First-principles data

Crystal & Space group & System & Theory & Remark & Result \\
\hline
TiPtS2Se2 & P3m1 & on the lattice of ZrPtS2Se2 & PBE+D3(BJ) & doubtful & electronic DOS in a window of about ±0.2 eV centered on the Fermi energy 0.325 states/eV per atom \\
NiPd3Co2Fe2 & P2/m & - & PW91 & - & electronic DOS in a window of about ±0.2 eV centered on the Fermi energy 0.896 states/eV per atom; spin polarization P close to the Fermi level -69.91 %; maximum site-projected spin moment 3.063 μ_B \\
NaCl-type LaP & - & +2.4% shear deformation between [110] and [001] & PBE+D3 & doubtful & electronic DOS in a window of about ±0.2 eV centered on the Fermi energy 0.095 states/eV per atom \\
Mo7Ti & P2/m & +5.4% shear deformation between [100] and [010] & LDA (VWN) & - & electronic DOS in a window of about ±0.2 eV centered on the Fermi energy 0.567 states/eV per atom \\
Ti2ZrHfSi4 & Pmmm & at 3 GPa & DFT (PBEsol) & - & electronic DOS in a window of about ±0.2 eV centered on the Fermi energy 0.500 states/eV per atom \\
Al3CuAg & R3m & - & DFT (r2SCAN) & - & electronic DOS in a window of about ±0.2 eV centered on the Fermi energy 0.269 states/eV per atom \\
BiPtRhAg & F-43m & - & DFT (PBE) & - & electronic DOS in a window of about ±0.2 eV centered on the Fermi energy 0.784 states/eV per atom; Fermi velocity averaged over the Fermi surface 3.589 10⁵ m/s \\
SnCuO2 & P4mm & - & optB88-vdW & doubtful: it relaxed to a cell whose proportions differ from the given one's by over 8% & electronic DOS in a window of about ±0.2 eV centered on the Fermi energy 0.459 states/eV per atom; Fermi velocity averaged over the Fermi surface 3.171 10⁵ m/s \\
sudburyite (PdSb) & P63/mmc & +4.5% biaxial strain in the (10-10) plane, other dimensions held & DFT (PBEsol) & - & electronic DOS in a window of about ±0.2 eV centered on the Fermi energy 0.489 states/eV per atom \\
PbSn6Si3 & Cm & constrained to the Sn6GeSi3 lattice & DFT (PBEsol) & - & electronic DOS in a window of about ±0.2 eV centered on the Fermi energy 0.033 states/eV per atom \\
TiWO4 & Cmmm & -1.2% axial strain in the [001] direction & DFT (PBE) & - & electronic DOS in a window of about ±0.2 eV centered on the Fermi energy 0.615 states/eV per atom; energy relative to the unstrained structure 1.507 meV atom⁻¹; uniaxial stress (+ tensile, − compressive) -3.523 GPa \\
Sr2NbSnO6 & P4/m & - & DFT (PBE) & doubtful & electronic DOS in a window of about ±0.2 eV centered on the Fermi energy 0.104 states/eV per atom \\